Calculated properties

Crystal	Case	Functional	Remark	H-O distance at the transition state (a bond that the reaction forms) [Å]	Si-O distance at the transition state (a bond that the reaction forms) [Å]	O-H distance at the transition state (a bond that the reaction breaks) [Å]	Si-O distance at the transition state (a bond that the reaction breaks) [Å]	Lower bound on the transition state's imaginary frequency [cm-1]
α-cristobalite SiO₂(101) surface with a single-silanol density of 4.9 nm⁻²	reaction OH* + CF3COOH → O2CCF3* + H2O (surface group's replacement), in-plane supercell area 1.63 nm²	r2SCAN+rVV10	the saddle covers only a later part of the step	0.97	1.71	2.64	2.27	72